Calculated properties

La2MnAlO6 in P4/mmm / PBE / formation energy -2.9 eV atom⁻¹
AlB2-type vanadium diboride in P6/mmm / WC (remark: without LO-TO splitting) / highest Γ-point phonon frequency 932 cm^-1